Simulation summary

MgO2Zn(10-10) surface (space group R-3m) (5.3 Å thick) was studied in GGA-PBE, where its γ_surf equals 1.36 J/m2.